DFT results

- hexagonal lutetium monosulfide in P6₃/mmc, hexagonal: revPBE (remark: doubtful: it includes the strain energy of another functional's geometry) total energy with respect to the NaCl-type structure 74.84 meV atom⁻¹
- hexagonal erbium monosulfide in P6₃/mmc, hexagonal: PET-OMat-S (machine-learned potential) total energy with respect to the NaCl-type structure 108.1 meV atom⁻¹
- B1 silver monochloride, started as P21/m: PBE+D3(BJ) total energy with respect to the NaCl-type structure 0.10 meV atom⁻¹
- PbSe in F-43m: LDA total energy with respect to the NaCl-type structure 322.2 meV atom⁻¹
- cubic indium(II) telluride in Pm3̄m, cubic: r²SCAN total energy with respect to the NaCl-type structure 287.4 meV atom⁻¹
- zinc blende magnesium monoxide: LDA (remark: doubtful: it includes the strain energy of another functional's geometry) total energy with respect to the NaCl-type structure 178.0 meV atom⁻¹
- cubic caesium bromide in F4̄3m, cubic: PBE+D4+SOC (remark: doubtful: it includes the strain energy of another functional's geometry) total energy with respect to the NaCl-type structure 126.8 meV atom⁻¹
- GeTe in F-43m: LDA total energy with respect to the NaCl-type structure 364.4 meV atom⁻¹
- hexagonal barium monosulfide in P6₃/mmc, hexagonal, started as NiAs type: PBE total energy with respect to the NaCl-type structure 102.9 meV atom⁻¹
- WC-type hafnium(III) nitride: PET-OMAD-S (machine-learned potential) total energy with respect to the NaCl-type structure 343.6 meV atom⁻¹
- hexagonal vanadium(IV) carbide in P6₃/mmc, hexagonal, started as NiAs type: r²SCAN (remark: doubtful: it includes the strain energy of another functional's geometry) total energy with respect to the NaCl-type structure 235.2 meV atom⁻¹
- orthorhombic thallium monochloride: PBE total energy with respect to the NaCl-type structure 19.50 meV atom⁻¹
- zinc blende strontium monoxide: rigid-ion Morse (force field) total energy with respect to the NaCl-type structure 288.6 meV atom⁻¹
- LuTe in P-6m2: r2SCAN+SOC (remark: doubtful: it includes the strain energy of another functional's geometry) total energy with respect to the NaCl-type structure -23.93 meV atom⁻¹
- delta′-NbN in P63/mmc: PET-OMat-S (machine-learned potential) total energy with respect to the NaCl-type structure -171.0 meV atom⁻¹
- hexagonal potassium bromide in P6₃/mmc, hexagonal: PET-OMat-S (machine-learned potential) total energy with respect to the NaCl-type structure 41.78 meV atom⁻¹
- cubic lithium fluoride in F4̄3m, cubic: PBE total energy with respect to the NaCl-type structure 5.42 meV atom⁻¹
- cubic rubidium fluoride in Pm3̄m, cubic: AM05 (remark: doubtful: it includes the strain energy of another functional's geometry) total energy with respect to the NaCl-type structure 99.15 meV atom⁻¹
- hexagonal sodium fluoride in P6₃/mmc, hexagonal: PET-MAD-S 1.6 (machine-learned potential) total energy with respect to the NaCl-type structure 68.93 meV atom⁻¹
- zinc blende magnesium monosulfide: PBE0 (remark: doubtful: it includes the strain energy of another functional's geometry) total energy with respect to the NaCl-type structure 24.11 meV atom⁻¹
- hexagonal cadmium(II) selenide: LDA (VWN) (remark: doubtful: it includes the strain energy of another functional's geometry) total energy with respect to the NaCl-type structure -77.31 meV atom⁻¹
- hexagonal lithium chloride in P6₃mc, hexagonal: PBE+D3 (remark: doubtful: it includes the strain energy of another functional's geometry) total energy with respect to the NaCl-type structure 0.99 meV atom⁻¹
- rhombohedral germanium(II) sulfide in R3m, rhombohedral: LDA (VWN) (remark: doubtful: it includes the strain energy of another functional's geometry) total energy with respect to the NaCl-type structure 0.04 meV atom⁻¹